DFT results

dissociation step *AlH(CH3)F → *AlHF + *CH3 on the (110) facet of RuAl terminated by both Al and Ru / RPBE//rev-vdW-DF2 (remark: only an estimate, as no saddle converged) / E_TS − E_IS, with the adsorbed reactant as initial state 0.15 eV / apparent activation energy relative to the gas-phase reactant -1.93 eV
elementary step BHN(C(CH3)(NCH3))(CH3)* → BN(C(CH3)(NCH3))(CH3)* + H* on the (10-11) surface of ruthenium / r²SCAN+rVV10//rev-vdW-DF2 (remark: the same calculation in rev-vdW-DF2 missed its lab check) / E_TS − E_IS, with the adsorbed reactant as initial state 0.06 eV
loss of one Cl atom from adsorbed RhCl(PF3)2 to the Rh(111) surface, leaving Rh(PF3)2* and Cl*, at an aluminum precoverage of 11.4 atoms per nm², A = 1.57 nm² / optB88-vdW//rev-vdW-DF2 (remark: the same calculation in rev-vdW-DF2 missed its lab check on clean surfaces' barriers; the surface itself rearranges; the layer rearranges into a lower form than its reference; an adsorbed state may be short-lived; it may split as it lands; counts from the reactant's rearranged layer; the top may be too high, as its layer is in a higher form than the reactant's; the search may have missed a lower arrangement of the layer) / E_TS − E_IS, with the adsorbed reactant as initial state 0.09 eV
AlClI(a) → AlCl(a) + I(a) on the Al-terminated (100) face of NiAl / r²SCAN+rVV10//rev-vdW-DF2 (remark: the same calculation in rev-vdW-DF2 missed its lab check; the saddle is mainly another motion than the bond's breaking) / E_TS − E_IS, with the adsorbed reactant as initial state 0.02 eV